First-principles data

Calculations on tetragonal Rh₄Ga₃Sn (space group I4/mmm) with r2SCAN yield a nearest neighbours (Rh–Ga) of 2.59 Å and a nearest neighbours (Rh–Sn) of 2.72 Å.
Calculations on C22H25NO5S (space group P1) with r²SCAN+rVV10 yield a nearest neighbours (H–N) of 1.02 Å, a nearest neighbours (C–H) of 1.08 Å, a nearest neighbours (C–O) of 1.21 Å, a nearest neighbours (C–C) of 1.39 Å and a nearest neighbours (C–S) of 1.77 Å.
With r2SCAN, we obtain for MnCoC (space group P21/c) a nearest neighbours (Co–C) of 1.87 Å and a nearest neighbours (Mn–C) of 1.96 Å.
With r2SCAN, we obtain for monoclinic CsPuF₅ (space group C2/c) a nearest neighbours (Pu–F) of 2.10 Å and a nearest neighbours (Cs–F) of 2.95 Å.
Calculations on hexagonal Ba₂Cu₂SbP (space group P6̄m2) with r²SCAN+rVV10 yield a nearest neighbours (Cu–P) of 2.53 Å, a nearest neighbours (Cu–Sb) of 2.53 Å and a nearest neighbours (Ba–Cu) of 3.36 Å.
Calculations on orthorhombic Ag₃Au₅ (space group Cmmm) with r2SCAN yield a nearest neighbours (Ag–Ag) of 2.90 Å, a nearest neighbours (Ag–Au) of 2.90 Å and a nearest neighbours (Au–Au) of 2.90 Å.
With r2SCAN, we obtain for Ce3PdPt2Sn3 (space group P-62m) a nearest neighbours (Pd–Sn) of 2.82 Å, a nearest neighbours (Pt–Sn) of 2.91 Å and a nearest neighbours (Ce–Pt) of 3.10 Å.
With r2SCAN, we obtain for rhombohedral Y₂Ru₃Rh (space group R3̄m) a nearest neighbours (Ru–Ru) of 2.60 Å, a nearest neighbours (Ru–Rh) of 2.71 Å and a nearest neighbours (Y–Rh) of 3.06 Å.
With r2SCAN, we obtain for Cs3K3MgF8 (space group R-3m) a nearest neighbours (Mg–F) of 2.05 Å, a nearest neighbours (K–F) of 2.61 Å and a nearest neighbours (Cs–F) of 2.91 Å.
Calculations on tetragonal Fr₄InSbCl₁₂ (space group P4/mmm) with r²SCAN+rVV10 yield a nearest neighbours (Sb–Cl) of 2.39 Å, a nearest neighbours (In–Cl) of 2.53 Å and a nearest neighbours (Fr–Cl) of 3.55 Å.
With r²SCAN+rVV10, we obtain for trigonal La₃Sb₂Te (space group P3̄m1) a nearest neighbours (La–Sb) of 3.20 Å and a nearest neighbours (La–Te) of 3.30 Å.
With r2SCAN, we obtain for hexagonal LaNi₄Ga₆ (space group P6̄m2) a nearest neighbours (Ni–Ga) of 2.41 Å and a nearest neighbours (La–Ga) of 3.13 Å.
Calculations on hexagonal Nb₄InC₂Bi (space group P6̄m2) with r2SCAN yield a nearest neighbours (Nb–C) of 2.21 Å, a nearest neighbours (Nb–Bi) of 3.01 Å and a nearest neighbours (Nb–In) of 3.03 Å.
Calculations on Ti2V3W2 (space group R-3m) with r2SCAN yield a nearest neighbours (Ti–V) of 2.64 Å, a nearest neighbours (V–V) of 2.69 Å and a nearest neighbours (W–W) of 2.69 Å.
Calculations on tetragonal Na₅Au₃ (space group I4/mcm) with r2SCAN yield a nearest neighbours (Au–Au) of 2.73 Å, a nearest neighbours (Na–Na) of 2.73 Å and a nearest neighbours (Na–Au) of 2.99 Å.
Calculations on rhombohedral Co₂ZnC (space group R3m) with r2SCAN yield a nearest neighbours (Co–C) of 1.88 Å and a nearest neighbours (Co–Zn) of 2.58 Å.
Calculations on orthorhombic Ni₆SnSb (space group Pmm2) with r2SCAN yield a nearest neighbours (Ni–Ni) of 2.53 Å, a nearest neighbours (Ni–Sb) of 2.58 Å and a nearest neighbours (Ni–Sn) of 2.59 Å.
With r²SCAN+rVV10, we obtain for tetragonal Rb₅ZnO₂Te (space group P4/mmm) a nearest neighbours (Zn–O) of 1.77 Å, a nearest neighbours (Rb–O) of 2.85 Å and a nearest neighbours (Rb–Te) of 3.78 Å.
With r2SCAN, we obtain for trigonal Y₂MgZn₆ (space group P3̄m1) a nearest neighbours (Zn–Zn) of 2.56 Å, a nearest neighbours (Mg–Zn) of 2.71 Å and a nearest neighbours (Y–Zn) of 3.11 Å.
Calculations on K2CmF6 (space group Immm) with r2SCAN yield a nearest neighbours (Cm–F) of 2.18 Å and a nearest neighbours (K–F) of 2.66 Å.
With r²SCAN+rVV10, we obtain for triclinic C₉H₁₅N₅O₃ (space group P1̄) a nearest neighbours (H–O) of 0.97 Å, a nearest neighbours (H–N) of 1.02 Å, a nearest neighbours (C–H) of 1.08 Å, a nearest neighbours (C–O) of 1.22 Å, a nearest neighbours (O–N) of 1.27 Å and a nearest neighbours (C–N) of 1.33 Å.
With r2SCAN, we obtain for tetragonal Sr₂NiAl₄Ge₂ (space group I4/mmm) a nearest neighbours (Ni–Al) of 2.48 Å, a nearest neighbours (Al–Ge) of 2.72 Å and a nearest neighbours (Sr–Ge) of 3.10 Å.
Calculations on SrPd3Zn2 (space group P6/mmm) with r2SCAN yield a nearest neighbours (Pd–Zn) of 2.56 Å and a nearest neighbours (Sr–Zn) of 3.27 Å.
Calculations on BaCaVF6 (space group P-31c) with r²SCAN+U yield a nearest neighbours (V–F) of 2.09 Å, a nearest neighbours (Ca–F) of 2.25 Å and a nearest neighbours (Ba–F) of 2.62 Å.
With r2SCAN, we obtain for tetragonal IrCu₈ (space group I4/mmm) a nearest neighbours (Cu–Cu) of 2.49 Å and a nearest neighbours (Ir–Cu) of 2.56 Å.
With r2SCAN, we obtain for ZrCoZn5 (space group P4/mmm) a nearest neighbours (Co–Zn) of 2.45 Å, a nearest neighbours (Zn–Zn) of 2.60 Å and a nearest neighbours (Zr–Zn) of 2.81 Å.
Calculations on Na2Pa2USe6 (space group C2/m) with r²SCAN+rVV10 yield a nearest neighbours (Pa–Se) of 2.88 Å, a nearest neighbours (U–Se) of 2.93 Å and a nearest neighbours (Na–Se) of 2.98 Å.
Calculations on monoclinic NiP₂O₆ (space group C2/c) with r²SCAN+U yield a nearest neighbours (P–O) of 1.48 Å and a nearest neighbours (Ni–O) of 2.02 Å.
Calculations on monoclinic Y₃Au₄Ga₂ (space group C2/m) with r2SCAN yield a nearest neighbours (Au–Ga) of 2.56 Å and a nearest neighbours (Y–Au) of 3.04 Å.
Calculations on Pb2CeS4 (space group Pbam) with r²SCAN+rVV10 yield a nearest neighbours (Ce–S) of 2.70 Å and a nearest neighbours (Pb–S) of 2.86 Å.
With r2SCAN, we obtain for Cr2Ni3Rh3 (space group Pmmm) a nearest neighbours (Ni–Ni) of 2.56 Å, a nearest neighbours (Cr–Rh) of 2.57 Å and a nearest neighbours (Ni–Rh) of 2.58 Å.
Calculations on Ba8Rh3RuO16 (space group I4/mmm) with r2SCAN yield a nearest neighbours (Ru–O) of 1.96 Å, a nearest neighbours (Rh–O) of 2.00 Å and a nearest neighbours (Ba–O) of 2.67 Å.